We ran PBEsol ΔSCF on r2SCAN+rVV10 geometries on a Hf atom (in HfI3; bonded to 3 I, and to 3 O of the surface) of reacted HfI4 (split into HfI3 (on Hf and O) and I (on Hf)) on hydroxylated monoclinic HfO2(-111) surface (2.3 terminal OH/nm², 2.3 bridging OH/nm²) (surface coverage 0.76 nm⁻²) (remark: its lab check passed, but had no case like this; other products may be lower; less sure for a transition metal in a compound) and found that its Hf 4f7/2 relative binding energy (substrate line set to zero) is 0.50 eV.